formula  symmetry  case  method  remark  result
tetragonal Al2CaPtZn  I4mm, no. 107  neutral vacancy on the aluminum sublattice, 25-atom simulation cell  r²SCAN  -  density of states N(E) averaged over approximately EF ± 0.4 eV 0.458 states/eV per atom
monoclinic CoGa2Mg(0 1 0)  P21/c, no. 14  3.6 Å thin film  LDA  doubtful: it includes the strain energy of another functional's geometry  surface energy 1.45 J m⁻²
monoclinic C2Nb2Ti  C2/c, no. 15  substitutional phosphorus impurity at the carbon site, 1 out of 12  GAM  -  density of states N(E) averaged over approximately EF ± 0.4 eV 0.534 states/eV per atom
tetragonal CSb2Sc2Y2  I4/mmm, no. 139  -  r2SCAN+rVV10+SOC  -  density of states N(E) averaged over approximately EF ± 0.2 eV 0.892 states/eV per atom
monoclinic Al2As3Ga4P3  Pm, no. 6  substitutional tin impurity at the phosphorus site (site 1 of 3), 1 out of 6  r²SCAN  -  theoretical widest gap in the density of states around EF 0.449 eV; theoretical energy separation between the highest filled and lowest empty states 0.000 eV
tetragonal BiIn9Sn2  P4/mmm, no. 123  -  r²SCAN  -  a-axis lattice constant 4.904 Å; lattice constant c 13.55 Å
hexagonal PoSc(11-20)  P63/mmc, no. 194  8.0 Å thin film  HSE06  -  theoretical lowest direct bandgap 0.530 eV
monoclinic Ge3HfO8  C2/m, no. 12  -  HSE06  -  theoretical widest gap in the density of states around EF 3.934 eV; theoretical energy separation between the highest filled and lowest empty states 3.934 eV